Computed values

## Sr₂Sc₂O₅ (P4/mmm, #123)
r2SCAN results
energy of formation: -3.4 eV per atom

## Cu3VSSe3 (R3m)
HSE12s results
lowest optical phonon at the zone centre (negative if imaginary): 68.56 cm⁻¹

## HfZr2TiTe8 (P2/m), at 2 GPa
HSE06+D3(BJ) results
calculated band gap: 0.0 eV

## Eu₂O₂Se (P3̄m1, #164)
PET-OMat-S (machine-learned potential) results
volume: 19 Å³ per atom

## C₅H₅Cl₃Ti (P2₁/m, #11), external pressure of 1.5 GPa
mTASK results
calculated smallest direct gap: 3.454 eV

## RbCuMnTe₂ (I4̄m2, #119), uniaxially strained by +1.2% along [001]
SCAN+rVV10 results
volume: 28 Å³ per atom

## Pd₈Sn₃Pb (Pm, #6), uniaxially strained by -1% along [100]
PBEsol results
volume: 17 Å³ per atom

## Ca2TeSe2 (I4/mmm)
PBEsol results
volume: 27 Å³ per atom